{"formula": "V2Re2STe7", "sg": "P3m1", "xc": "r²SCAN+rVV10", "magnetic moment [Bohr magnetons per atom]": 0.32}
{"formula": "Ag10AlCd", "sg": "C2/m", "xc": "PBEsol", "V/N [A^3/atom]": 16.7}
{"formula": "Pt6InAl", "sg": "P4/mmm, no. 123", "xc": "MACE-MPA-0 (machine-learned potential)", "elastic stiffness coefficient c44 [GPa]": 87.40, "ν_VRH": 0.356, "polycrystalline longitudinal elastic wave velocity vl [km s⁻¹]": 4.121, "transverse elastic wave velocity in the polycrystal [km s⁻¹]": 1.947, "elastic Debye temperature θD [K]": 259.5}
{"formula": "Ge3AsO4F3", "sg": "R3, no. 146", "xc": "optB88-vdW", "calculated lowest direct band-gap energy E_dir [eV]": 4.037}